Calculated properties

Compound & Symmetry & Case & Functional & Result \\
\hline
Pb2SnTiO6 & Fm-3m & -1.5% biaxial strain in the (001) plane & PBE & hole effective mass (harmonic mean over directions) 0.463 mₑ \\
Y3TiO6 & P-62m & +1.5% biaxial strain in the (0001) plane & PBEsol & net magnetization 0.08 μ_B/atom \\
CoAg2Cu & Pmm2 & +3% biaxial strain in the (001) plane & MS2 & DOS within ~0.2 eV of E$_{F}$ 0.359 states/eV per atom; spin polarization near E$_{F}$ -24.02 %; largest single-site spin moment (m$_{max}$) 2.046 Bohr magnetons \\
TiSiC2 & P3m1 & - & PBEsol & mean atomic volume 11.5 Å3/atom \\
PtAu & P-6m2 & biaxial ε$_{∥}$ = +1.5%, (0001) plane & r2SCAN & mean atomic volume 16.6 Å3/atom \\
Nb$_{3}$MoN$_{4}$ & Pm-3m & - & r2SCAN & calculated E$_{g}$ 0.00 eV \\
WNi$_{2}$Al & Fm-3m & at a pressure of 12 GPa & PBE & DOS within ~0.2 eV of E$_{F}$ 0.630 states/eV per atom \\
VPtNi & Pmmm & biaxial ε$_{∥}$ = -3%, (001) plane & LDA & calculated E$_{g}$ 0.00 eV \\